Simulation summary

According to HSE06, the (100) surface of Rh2AgGa2 [P4/mbm] (10.6 Å film) (remark: doubtful: it includes the strain energy of another functional's geometry) has a surface energy of 1.73 J/m2.

At the r2SCAN+D3(BJ)-ATM level, the (010) surface of CaBi2O4 [C2/m] (8.8 Å film) shows a surface energy of 1.03 J/m2.

At the PBEsol level, Cs2NpBr6 (111) [Fm-3m, No. 225] (19.0 Å thin film) (remark: doubtful: the run may have ended in a false, metastable or unconverged electronic or spin state) shows a surface energy of 0.01 J/m2.

According to EAM (force field), the (100) surface of AgCu3 [P4/nmm] (8.2 Å film) has a surface energy of 1.27 J/m2.

At the HSE06 level, Au3In3Sn (0001) [R-3, No. 148] (11.3 Å thin film) (remark: doubtful: it includes the strain energy of another functional's geometry) shows a surface energy of 0.44 J/m2.

At the r2SCAN+SOC level, ZrIn2 (001) [I4_1/amd, No. 141] (20.3 Å thin film) (remark: doubtful: it includes the strain energy of another functional's geometry) shows a surface energy of 1.10 J/m2.

According to HSE06, the (100) surface of KEuPdO3 [C2/m] (18.9 Å film) (remark: doubtful: it includes the strain energy of another functional's geometry) has a surface energy of 0.62 J/m2.

According to r2SCAN, the (11-20) surface of Ti2GaN [R3m] (4.4 Å film) has a surface energy of 2.18 J/m2.

According to PET-OMat-S (machine-learned potential), Fe5Pt4Pd (101) [P4/mmm, No. 123] (10.6 Å thin film) has a surface energy of 2.11 J/m2.

According to r2SCAN+SOC, the (10-10) surface of Nb2RuAl3 [P63/mmc] (8.9 Å film) (remark: doubtful: it includes the strain energy of another functional's geometry) has a surface energy of 1.87 J/m2.

According to r2SCAN+SOC, the (110) surface of HfZr4Zn [P4/mmm] (4.4 Å film) has a surface energy of 1.55 J/m2.

According to r2SCAN+rVV10, the (10-10) surface of Ca3NiIn3Ge2 [P-62m] (18.9 Å film) has a surface energy of 1.14 J/m2.